compound; case; theory; shortest Cu-S distance [Å]; deformation energy of the sheet [eV]
one Cu atom on free-standing monolayer 1H-MoS2 with Re in place of one Mo; at the transition state for passing through; r2SCAN+rVV10; 2.34; 3.12